Simulation summary

Compound & Symmetry & Method & Exciton binding energy (lowest direct state) [eV] & BSE refractive index at 589 nm & measured \\
\hline
beta-Si3N4 & P63/m & HSE06+BSE & 0.484 & 2.089 & refractive index = 2.05 (β, at 589 nm, least principal value, depends strongly on additives or impurities); Si3N4 (γ, spinel, Fd-3m): exciton binding energy = 0.65 eV (approximate) \\